With r2SCAN+rVV10//rev-vdW-DF2, we obtain for solid Pd(C9H5F5NO)2 (C9H5F5NO has SMILES [O-]C(=Cc1ccccn1)C(F)(F)C(F)(F)F) (molecular solid, P21/c, 2 f.u. per primitive cell) (remark: the same calculation in rev-vdW-DF2 missed its lab check on differences between like compounds; melting and decomposition are ignored) a log10 of the vapor pressure in Pa at 25 °C of -11.5, a log10 of the vapor pressure in Pa at 150 °C of -2.6, a log10 of the vapor pressure in Pa at 200 °C of -0.3, a log10 of the vapor pressure in Pa at 250 °C of 1.5 and a T_subl at p_sat = 1 Torr of 545 K. Calculations on an O vacancy with added H and F near the interface of GeO2 on Ge(001) (0.4 Å into the amorphous GeO2 from interface 1) with DFT-r2SCAN (remark: one site in one model; one charge is only metastable; the same calculation in HSE06 missed its lab check) yield a (+2/+1) charge transition level above the Ge VBM of 0.71 eV, a (+2/0) charge transition level above the Ge VBM of -0.24 eV and a (+1/0) charge transition level above the Ge VBM of -1.20 eV.